{"compound": "hexagonal CN4Ta5", "space_group": "P-6m2", "system": "dilute solid solution of copper", "method": "DFT (r2SCAN)", "solution energy of Cu [eV]": 1.79, "Cu solution enthalpy at saturation [eV]": 1.79, "lattice volume change per dissolved copper atom [Å^3]": -1.5, "ΔH_sol(saturation) − ΔH_sol(elemental reference) [eV]": 0.00}
{"compound": "Re5B6", "space_group": "P63/mmc", "system": "dilute Cu solute", "method": "DFT (r2SCAN)", "solution energy of Cu [eV]": 2.35, "Cu solution enthalpy at saturation [eV]": 2.35, "lattice volume change per dissolved copper atom [Å^3]": -1.3}
{"compound": "monoclinic NVZr4", "space_group": "C2/c", "system": "dilute solid solution of copper", "method": "DFT (r2SCAN)", "solution energy of Cu [eV]": 1.26, "Cu solution enthalpy at saturation [eV]": 1.85, "lattice volume change per dissolved copper atom [Å^3]": -9.8, "ΔH_sol(saturation) − ΔH_sol(elemental reference) [eV]": 0.60}
{"compound": "zirconium tin carbide MAX phase", "system": "dilute solid solution of copper", "method": "DFT (r2SCAN)", "solution energy of Cu [eV]": 0.68, "Cu solution enthalpy at saturation [eV]": 0.71, "lattice volume change per dissolved copper atom [Å^3]": -2.9, "ΔH_sol(saturation) − ΔH_sol(elemental reference) [eV]": 0.03}
{"compound": "GaTi4N3", "space_group": "P63/mmc", "system": "dilute Cu solute", "method": "DFT (r2SCAN)", "solution energy of Cu [eV]": 0.53, "Cu solution enthalpy at saturation [eV]": 0.53, "lattice volume change per dissolved copper atom [Å^3]": -0.5, "ΔH_sol(saturation) − ΔH_sol(elemental reference) [eV]": 0.00}
{"compound": "rhombohedral C2Nb3", "space_group": "R-3c", "system": "dilute solid solution of copper", "method": "DFT (r2SCAN)", "solution energy of Cu [eV]": 2.84, "Cu solution enthalpy at saturation [eV]": 2.84, "lattice volume change per dissolved copper atom [Å^3]": 10.9, "ΔH_sol(saturation) − ΔH_sol(elemental reference) [eV]": 0.00}
{"compound": "FeCo2Pt", "space_group": "P4/mmm", "system": "dilute Cu solute", "method": "DFT (r2SCAN)", "solution energy of Cu [eV]": 0.09, "Cu solution enthalpy at saturation [eV]": 0.26, "lattice volume change per dissolved copper atom [Å^3]": 1.1, "ΔH_sol(saturation) − ΔH_sol(elemental reference) [eV]": 0.17}
{"compound": "monoclinic Mo4Ta3W5", "space_group": "C2/m", "system": "dilute solid solution of copper", "method": "DFT (r2SCAN)", "solution energy of Cu [eV]": 1.84, "Cu solution enthalpy at saturation [eV]": 1.84, "lattice volume change per dissolved copper atom [Å^3]": -4.9, "ΔH_sol(saturation) − ΔH_sol(elemental reference) [eV]": 0.00}